Calculated properties

According to DD-PBE0, amorphous In-Mg-Zn oxide (In:Mg:Zn = 3:1:2) (remark: a learned potential made the glass; larger cells give narrower gaps) has a theoretical gap with tail states of 2.94 eV.